Task: estimate the r2SCAN on r2SCAN+rVV10 geometries result for a surface Zn atom (bonded to 3 O, and to N of the adsorbate; level with the adsorbate-free surface's top heavy atom; one of 2 alike) beside the adsorbed product of the step Zr(NMe2)4 → Zr(NMe2)3* + NMe2* on unfunctionalized (10-10) face of ZnO in the wurtzite structure (adsorbed at an areal density of 0.75/nm²) (remark: the product may have lower forms).
Answer: Bader charge on Zn in the ground state 1.24 e, atoms-in-molecules (AIM) charge on Zn with the core vacancy present and its charge counted 1.80 e and spread of the Zn 2p3/2 initial-state shifts across like atoms (highest minus lowest) 0.17 eV

Q: What does HSE06 on r2SCAN geometries give for an O atom (bonded to 2 Ga and 1 Zn at 1.84 to 1.99 Å) in amorphous Ga-Zn oxide (Ga:Zn = 5:1) (defect-free, quenched sample 7) (remark: such values missed their lab check; a learned potential made the glass)?
A: The C_Q(¹⁷O) is 5.19 MHz.

Q: What does LC-ωPBE-D3(BJ)/SMD//B3LYP-D4 with no outer waters give for the aqueous conversion of [Mo(C2O4)(OH)2(H2O)2] (distorted octahedral, triplet, ligand bound by 2 carboxyl O) to [MoO(C2O4)(H2O)3] (octahedral, singlet, ligand bound by 2 carboxyl O) (balanced by liquid water; ligand, in any protonation state: oxalate) (remark: not checked against measurements)?
A: The ΔG° at 25 °C is 12.6 kJ mol⁻¹.

Q: What does rev-vdW-DF2 give for IrF6 on the Si-terminated IrSi(011) surface (axes b < a < c) with a precoverage of 7.6 Si per nm² (in-plane cell area 1.57 nm²) (remark: the surface itself rearranges; an adsorbed state may be short-lived; it may split as it lands)?
A: The closest Ir(ads)–Si(surf) contact is 2.56 Å, the closest F(ads)–Si(surf) contact is 1.69 Å and the longest Ir-F bond length in the adsorbate is 2.20 Å.

Task: estimate the r²SCAN result for an ordered alloy with silicon at a site fraction x = 1/8 on the gallium sublattice of GaN (space group P6_3mc, #186) (hexagonal wurtzite, P3m1-symmetric Ga7SiN8 cell with no net charge, stretched along [0001], free of lateral and shear stress).
Answer: minimum Ga–N distance at maximum stress among atoms that are neighbors in the unstrained crystal 1.93 Å, max. Ga-N interatomic distance at max. stress (zero-strain neighbor list) 2.44 Å, minimum Si–N distance at maximum stress among atoms that are neighbors in the unstrained crystal 1.78 Å and max. Si-N interatomic distance at max. stress (zero-strain neighbor list) 1.86 Å

Q: What does HSE06 give for C on Si's site with added F near the interface of nitrided SiO2 on the polar faces of 4H-SiC (0.7 Å from interface 1 into the 4H-SiC, Si-face (0001) 4H-SiC in contact with nitrided SiO2) (remark: one site in one model)?
A: The net spin magnetic moment in charge state 0 is 1 μB and the largest local magnetic moment by Hirshfeld analysis, on C, charge state 0 is 0.62 μB.

Task: estimate the r2SCAN ΔSCF on r2SCAN+rVV10 geometries result for a Ti atom (in Cl3Ti; bonded to 3 Cl, and to S of the surface) of the adsorbed product of the step S-H* + TiCl4 → S-TiCl3* + HCl on zinc-blende ZnS(110) with as many H2S as top-layer Zn, one in three dissociated to SH and H (adsorbed at an areal density of 0.82/nm²) (remark: not checked against measurements; the surface is metastable, as it has a lower form; the product may have lower forms; less sure for a transition metal in a compound).
Answer: Ti 2p3/2 initial-state shift vs. Ti bound to 4 Cl in TiCl4(g) -1.22 eV

Q: What does rev-vdW-DF2 on r2SCAN+rVV10 geometries give for one Ar atom on free-standing graphene with a four-atom hole (one C and its three neighbours) (at the physisorption minimum)?
A: The M_tot (spin) is 0.00 μB.